Computed values

barium fluoride BaF2 (space group Fm-3m), fluorite-type structure, in shear on (001) along [100], other stresses relaxed by r²SCAN -> bond length d of the most stretched F–F pair at a shear strain of 17.5% 3.348 angstrom, bond length d of the most stretched F–F pair at a shear strain of 21% 3.397 angstrom, bond length d of the most stretched F–F pair at a shear strain of 24.5% 3.442 angstrom, bond length d of the most stretched F–F pair at a shear strain of 28% 3.484 angstrom